First-principles data

silicon substituted for carbon near the interface of SiO2 with the (1-100) face of 4H-SiC (4H-SiC side of interface 2, depth 5.6 Å, site with 4 Si neighbors) was studied in DFT-r2SCAN (remark: one site in one model; the same calculation in HSE06 missed its lab check), where its effective correlation energy U (negative for negative-U behavior), charge state +1 equals 0.37 eV.

Within HSE06 on r2SCAN geometries, a Zn atom (bonded to 4 O; 3.61 Å from the defect) at an O vacancy holding one H (charge -1; as H on metal; the missing O was bonded to 1 In and 3 Zn; nearest metals Zn at 1.9 Å, Zn at 2.0 Å, Zn at 2.1 Å, In at 2.2 Å and Zn at 3.1 Å) in a-In-Zn-O (cation ratio In:Zn = 1:3) (remark: such values missed their lab check; a learned potential made the glass; it may ionize in a larger cell; metals trap two of the electrons, and in HSE06 such forms are almost never as stable as charge +1) is found to have a ⁶⁷Zn quadrupole coupling constant (C_Q) of -17.6 MHz.

Within DD-PBE0 on HSE06 geometries, the Ir(Zr) defect in monoclinic ZrO2 (spin-1/2 center with charge 0 and roughly C1 symmetry) is found to have a summed spin population Σρ(Ir) of 0.74 electrons, a summed spin population Σρ(O) of 0.24 electrons and a summed spin population Σρ(Zr) of 0.02 electrons.

The band of the antisymmetric C-H stretch of CH3 bonded to Si (6 modes per cell) at the reacting site after the step SiMe3(NMe2) → SiMe3* + NMe2* on bare Rh(111) (1.0 nm² cell) was studied in rev-vdW-DF2 (remark: not checked against measurements; the product may have lower forms), where its surface-normal component of the infrared intensity per cell equals 20 km/mol.

Within rev-vdW-DF2, bond scission in COH* yielding CO* + H* on Si-terminated HfSi(210) (axes chosen so that b < c < a) (remark: not checked against measurements) is found to have a reaction energy at infinite separation of the adsorbed species of -0.74 eV.

Within DFT-r2SCAN, Si_Hf near the a-HfO2/a-SiO2 interface (at a depth of 0.3 Å in amorphous HfO2 from interface 2, 7-fold coordinated by O) (remark: one site in one model; one charge is only metastable; the glass itself may hold the carrier; not converged with the cell's size; the same calculation in HSE06 missed its lab check) is found to have an E_t − E_v (+1/0), a-HfO2 of -0.09 eV and an E_t − E_v (0/-1), a-HfO2 of 4.45 eV.

Within DFT-r2SCAN, an O atom (bonded to 1 Ga and 3 Zn; 3.64 Å from the defect) at interstitial H (charge -1; as a hydroxyl; nearest metals Zn at 2.3 Å, In at 2.6 Å, Ga at 2.8 Å, In at 2.9 Å and Zn at 3.0 Å) in a-InGaZnO (In:Ga:Zn = 5:1:3) (remark: such values missed their lab check; a learned potential made the glass; it may ionize in a larger cell; metals trap two of the electrons, and in HSE06 such forms are almost never as stable as charge +1) is found to have an electric quadrupole coupling constant C_Q of the O-17 nucleus of -2.29 MHz and an EFG tensor asymmetry of 0.53.

Within r2SCAN+rVV10, Pca2₁ Hf0.5Zr0.5O2 with Sr on 3.12% and Ta on 6.25% of the cation sites (mechanically free, single Zr15Hf14Ta2SrO64 SQS, monodomain, long axis as 1, polarization as 3, sign of P taken from the fluorite reference) (remark: not checked against measurements) is found to have an elastic constant C11 of 375 GPa, an elastic constant C22 of 389 GPa, an elastic constant C33 of 373 GPa, an elastic constant C23 of 128 GPa, an elastic constant C13 of 112 GPa and an elastic constant C12 of 148 GPa.

Within r2SCAN+rVV10, a shorted capacitor of polar (Pca21) Hf0.5Zr0.5O2 (001) between Ti-ended TiN(111) electrodes (8 cation planes thick, ordered alloy, rock-salt TiN strained to fit the film, single domain, polarization counted from cubic fluorite, with Si in place of all the outermost cations at its top interface, polarized toward the top interface) (remark: not checked against measurements) is found to have a mean bulk cation–anion polar displacement along the out-of-plane direction of 0.29 Å.

Within DFT-HSE06, an O vacancy near the interface of amorphous SiO2 on β-Ga2O3(010) (5.8 Å into the amorphous SiO2 from interface 1, at a site bonded to 2 Si) (remark: one site in one model) is found to have a net spin polarization N↑ − N↓ in charge state +2 of 0.00 μB and a shortest Si-Si distance across the vacancy in charge state +2 of 5.07 Å.

Ni(CO)4_ad → Ni(CO)3_ad + CO_ad on I-precovered NiSi2(111) (Si-term., 5.2 I_ad/nm²) (periodic surface cell of 1.15 square nanometres) was studied in harmonic transition-state theory on r2SCAN+rVV10//rev-vdW-DF2 (remark: the same calculation in rev-vdW-DF2 missed its lab check on clean surfaces' barriers; only an estimate, as no saddle converged; may be too fast, as any rise to the separated fragments isn't counted), where its log10 k_fwd (s⁻¹) at 200 °C equals 3.4, its log10 k_fwd (s⁻¹) at 300 °C equals 4.5, its log10 k_fwd (s⁻¹) at 400 °C equals 5.3 and its base-10 logarithm of the reaction probability per incident gas molecule at 300 °C, if not blocked by the layer equals -8.2.

A Ti atom (bonded to 4 Cl, and to 4 W of the surface) of intact adsorbed TiCl4 on pristine tungsten (110) substrate (coverage = 0.88/nm2) was studied in RPBE ΔSCF on r2SCAN+rVV10 geometries (remark: not checked against measurements; at best metastable, as a reacted form is lower; less sure for a transition metal in a compound), where its XPS chemical shift of Ti 2p3/2 vs. Ti bonded to 4 Cl in TiCl4(g) (adsorbate-free surface work function added) equals -5.51 eV.